Computed values

## added Bi atom in a-NbN, relaxed from the largest voids, mean over sites
RPBE on r2SCAN geometries results
remark: the same calculation in r2SCAN missed its lab check; a learned potential made the glass; a lower path may be missing; the glass settled further at some sites; other atoms move most in some hops; single hops understate the barrier to diffusion
lowest single-hop migration barrier: 2.79 eV
solution energy at the transition state of the lowest-barrier hop (bulk Bi reference): 5.42 eV

## perovskite-structured KNbO3, (110) film at -2% biaxial strain, space group Amm2, pseudocubic axes a ≤ b, single domain at 0 K and fixed strain
r2SCAN+rVV10 with its own Born charges and ε∞ results
remark: this method missed its lab check; the cell is polar, so this may be a frozen ferroelectric's response
εs along a: 29.9
static dielectric constant along b: 29.9
total (ionic + electronic) dielectric constant in the c direction: 184

## Al/Al(111), single adatom at a B-type step with alternating Al and Mg edge atoms
DFT (PBEsol) results
remark: the same calculation in r2SCAN+rVV10 missed its lab check on barriers; the added element's arrangement is assumed
energy barrier for adatom hops across the upper terrace: 0.076 eV
Ed for hopping along the lower side of the step edge: 0.488 eV
activation energy for hopping down over the step edge, starting at the upper edge: 0.746 eV
Schwoebel barrier for hopping over the step edge (descent saddle less terrace saddle): 0.710 eV
exchange barrier for interlayer transport down the step, measured from the upper-edge site: 0.010 eV
Ehrlich-Schwoebel (ES) barrier, exchange mechanism, as descent saddle minus terrace saddle: -0.027 eV

## a-GaZnO (Ga:Zn = 2:1), O atom (bonded to 1 Ga and 3 Zn at 1.90 to 2.03 Å), defect-free, quenched sample 5
HSE06 on r2SCAN geometries results
remark: such values missed their lab check; a learned potential made the glass
C_Q(¹⁷O): 1.36 MHz